First-principles data

When CoCu2Al4 (space group R-3m) is calculated with EAM (force field) (remark: doubtful: it relaxed to a cell whose proportions differ from the given one's by over 8%), the atomic volume is 15 Å^3/atom. We ran PBEsol on SnGeTa2O6 (space group C2) and found that its atomic volume is 16 Å^3/atom. We ran LDA on Cd$_2$CaSbBr$_3$ (space group P4/mmm, tetragonal) and found that its atomic volume is 28 Å^3/atom. When FeCoNi3 (space group Cmcm) is calculated with MEAM (force field), the atomic volume is 11 Å^3/atom. When Sr$_2$SiO$_4$ (space group I4/mmm, tetragonal) is calculated with HSE06, the atomic volume is 12 Å^3/atom. We ran EAM (force field) on Pt$_3$W (space group Pmmn, orthorhombic) and found that its atomic volume is 16 Å^3/atom. We ran PBEsol on Ba$_3$Na$_3$AsSb$_2$ (space group P-62m, hexagonal) and found that its atomic volume is 33 Å^3/atom. When Cu$_7$Pt$_3$Co$_2$ (space group Cmmm, orthorhombic) is calculated with r2SCAN, the atomic volume is 13 Å^3/atom.